First-principles data

Compound & Symmetry & Method & Volume [Å³ per atom] \\
\hline
PuCeO$_4$ & R$\bar{3}$m, rhombohedral & DFT (r2SCAN) & 13.2 \\
Ru$_6$Zr$_2$B & Fm$\bar{3}$m, cubic & DFT (r2SCAN) & 14.3 \\